At the rVV10 level, orthorhombic MgBe₄S₂Se₃ (Imm2, orthorhombic) (remark: doubtful) shows a harmonic mean of the directional hole effective masses of 0.764 mₑ.